First-principles data

Task: estimate the r2SCAN+rVV10 result for P4₂/ncm AuBr(001) with a Fd3̄m Ge(100) overlayer.
Answer: work of separation per unit area 0.34 J m-2, smallest cross-interface atomic separation 3.04 Å and interface dipole potential 0.48 eV

Task: estimate the r2SCAN+rVV10 result for Tl(0001) bonded to TaN-terminated ε-TaN-type TaN(0001).
Answer: interface separation energy 1.17 J m-2, adhesion energy Wad (capped at twice the metal's surface energy) 0.94 J m-2, wetting angle θ 0 degrees and interfacial separation 2.52 Å